DFT results

rev-vdW-DF2 run on TiCl4 on clean W(110), coverage 0.88 × 10¹⁴ cm⁻², molecular state (remark: at best metastable, as a reacted form is lower in r2SCAN+rVV10) finished: d_min(Ti_ads-W_surf) = 2.71 Å